{"formula": "ScCsP2Se4S3", "sg": "C2", "xc": "r²SCAN+rVV10", "mean atoms-in-molecules (AIM) charge on Cs [e]": 0.85, "mean atoms-in-molecules (AIM) charge on Sc [e]": 1.82, "mean atoms-in-molecules (AIM) charge on P [e]": 0.99, "mean atoms-in-molecules (AIM) charge on Se [e]": -0.56, "mean atoms-in-molecules (AIM) charge on S [e]": -0.80}
{"formula": "MgK2Si4O10", "sg": "P-1", "xc": "DFT-r2SCAN", "mean atoms-in-molecules (AIM) charge on K [e]": 0.88, "mean atoms-in-molecules (AIM) charge on Mg [e]": 1.77, "mean atoms-in-molecules (AIM) charge on Si [e]": 3.33, "mean atoms-in-molecules (AIM) charge on O [e]": -1.69}
{"formula": "Zr2Ta4C3P3", "sg": "C2/c", "xc": "DFT-r2SCAN", "mean atoms-in-molecules (AIM) charge on Zr [e]": 1.78, "mean atoms-in-molecules (AIM) charge on Ta [e]": 1.68, "mean atoms-in-molecules (AIM) charge on C [e]": -2.02, "mean atoms-in-molecules (AIM) charge on P [e]": -1.41}
{"formula": "BiAu3Ba6", "sg": "P2_1/m", "xc": "DFT-r2SCAN", "mean atoms-in-molecules (AIM) charge on Ba [e]": 1.12, "mean atoms-in-molecules (AIM) charge on Au [e]": -1.62, "mean atoms-in-molecules (AIM) charge on Bi [e]": -1.85}
{"formula": "GaRuCa", "sg": "P4/nmm", "xc": "DFT-r2SCAN", "mean atoms-in-molecules (AIM) charge on Ca [e]": 1.33, "mean atoms-in-molecules (AIM) charge on Ru [e]": -0.94, "mean atoms-in-molecules (AIM) charge on Ga [e]": -0.38}
{"formula": "Cu2GeF8", "sg": "C2/m", "xc": "r²SCAN+U+rVV10", "mean atoms-in-molecules (AIM) charge on Cu [e]": 1.46, "mean atoms-in-molecules (AIM) charge on Ge [e]": 2.82, "mean atoms-in-molecules (AIM) charge on F [e]": -0.72}
{"formula": "Na4TlF5", "sg": "C2/m", "xc": "DFT-r2SCAN", "mean atoms-in-molecules (AIM) charge on Na [e]": 0.89, "mean atoms-in-molecules (AIM) charge on Tl [e]": 0.80, "mean atoms-in-molecules (AIM) charge on F [e]": -0.88}
{"formula": "CdCl2·2H2O", "sg": "C2/m", "xc": "r²SCAN+rVV10", "mean atoms-in-molecules (AIM) charge on Cd [e]": 1.32, "mean atoms-in-molecules (AIM) charge on O [e]": -1.23, "mean atoms-in-molecules (AIM) charge on H [e]": 0.62, "mean atoms-in-molecules (AIM) charge on Cl [e]": -0.67}
{"formula": "Ag3BS3", "sg": "C2/c", "xc": "DFT-r2SCAN", "mean atoms-in-molecules (AIM) charge on Ag [e]": 0.42, "mean atoms-in-molecules (AIM) charge on B [e]": 1.74, "mean atoms-in-molecules (AIM) charge on S [e]": -1.00}
{"formula": "MgNiTe2O6", "sg": "C2/c", "xc": "r²SCAN+U", "mean atoms-in-molecules (AIM) charge on Mg [e]": 1.76, "mean atoms-in-molecules (AIM) charge on Ni [e]": 1.37, "mean atoms-in-molecules (AIM) charge on Te [e]": 2.32, "mean atoms-in-molecules (AIM) charge on O [e]": -1.29}
{"formula": "Sn2ZnAuSr2", "sg": "P-6m2", "xc": "DFT-r2SCAN", "mean atoms-in-molecules (AIM) charge on Sr [e]": 1.43, "mean atoms-in-molecules (AIM) charge on Au [e]": -1.14, "mean atoms-in-molecules (AIM) charge on Zn [e]": -0.27, "mean atoms-in-molecules (AIM) charge on Sn [e]": -0.73}
{"formula": "Pb2GeF8", "sg": "C2/m", "xc": "DFT-r2SCAN", "mean atoms-in-molecules (AIM) charge on Pb [e]": 1.66, "mean atoms-in-molecules (AIM) charge on Ge [e]": 2.81, "mean atoms-in-molecules (AIM) charge on F [e]": -0.77}
{"formula": "Ni6Sc3Ge2", "sg": "Im-3m", "xc": "DFT-r2SCAN", "mean atoms-in-molecules (AIM) charge on Sc [e]": 1.46, "mean atoms-in-molecules (AIM) charge on Ni [e]": -0.48, "mean atoms-in-molecules (AIM) charge on Ge [e]": -0.65}
{"formula": "MgRu2Sn", "sg": "P4/mmm", "xc": "DFT-r2SCAN", "mean atoms-in-molecules (AIM) charge on Mg [e]": 1.60, "mean atoms-in-molecules (AIM) charge on Ru [e]": -1.00, "mean atoms-in-molecules (AIM) charge on Sn [e]": 0.41}
{"formula": "ScNbRu2", "sg": "P4/mmm", "xc": "DFT-r2SCAN", "mean atoms-in-molecules (AIM) charge on Sc [e]": 1.52, "mean atoms-in-molecules (AIM) charge on Nb [e]": 1.23, "mean atoms-in-molecules (AIM) charge on Ru [e]": -1.38}
{"formula": "LiYb3Cd2", "sg": "P-3m1", "xc": "DFT-r2SCAN", "mean atoms-in-molecules (AIM) charge on Li [e]": 0.83, "mean atoms-in-molecules (AIM) charge on Yb [e]": 0.99, "mean atoms-in-molecules (AIM) charge on Cd [e]": -1.90}
{"formula": "Zn2Ag8Ca", "sg": "C2/m", "xc": "DFT-r2SCAN", "mean atoms-in-molecules (AIM) charge on Ca [e]": 1.36, "mean atoms-in-molecules (AIM) charge on Ag [e]": -0.25, "mean atoms-in-molecules (AIM) charge on Zn [e]": 0.30}
{"formula": "SnThI6", "sg": "P-31c", "xc": "r²SCAN+rVV10", "mean atoms-in-molecules (AIM) charge on Th [e]": 2.23, "mean atoms-in-molecules (AIM) charge on Sn [e]": 1.02, "mean atoms-in-molecules (AIM) charge on I [e]": -0.54}
{"formula": "ThCr2CsO8", "sg": "P-1", "xc": "r²SCAN+U", "mean atoms-in-molecules (AIM) charge on Cs [e]": 0.92, "mean atoms-in-molecules (AIM) charge on Cr [e]": 2.17, "mean atoms-in-molecules (AIM) charge on Th [e]": 2.86, "mean atoms-in-molecules (AIM) charge on O [e]": -1.02}
{"formula": "zero-dimensional perovskite Cs4PbBr6", "sg": "R-3c", "xc": "r²SCAN+rVV10", "mean atoms-in-molecules (AIM) charge on Cs [e]": 0.84, "mean atoms-in-molecules (AIM) charge on Pb [e]": 1.15, "mean atoms-in-molecules (AIM) charge on Br [e]": -0.75}
{"formula": "AuCaSb", "sg": "P6_3/mmc", "xc": "DFT-r2SCAN", "mean atoms-in-molecules (AIM) charge on Ca [e]": 1.47, "mean atoms-in-molecules (AIM) charge on Au [e]": -0.93, "mean atoms-in-molecules (AIM) charge on Sb [e]": -0.55}
{"formula": "TlAgAt2", "sg": "I4/mcm", "xc": "r²SCAN+rVV10", "mean atoms-in-molecules (AIM) charge on Ag [e]": 0.25, "mean atoms-in-molecules (AIM) charge on Tl [e]": 0.54, "mean atoms-in-molecules (AIM) charge on At [e]": -0.39}
{"formula": "C2H5N3OS", "sg": "P21/c", "xc": "r²SCAN+rVV10", "mean atoms-in-molecules (AIM) charge on C [e]": 1.21, "mean atoms-in-molecules (AIM) charge on H [e]": 0.42, "mean atoms-in-molecules (AIM) charge on O [e]": -1.26, "mean atoms-in-molecules (AIM) charge on N [e]": -1.04, "mean atoms-in-molecules (AIM) charge on S [e]": -0.15}
{"formula": "BaCaCuGeSi2", "sg": "Fmmm", "xc": "DFT-r2SCAN", "mean atoms-in-molecules (AIM) charge on Ba [e]": 1.22, "mean atoms-in-molecules (AIM) charge on Ca [e]": 1.42, "mean atoms-in-molecules (AIM) charge on Cu [e]": -0.44, "mean atoms-in-molecules (AIM) charge on Ge [e]": -1.00, "mean atoms-in-molecules (AIM) charge on Si [e]": -0.60}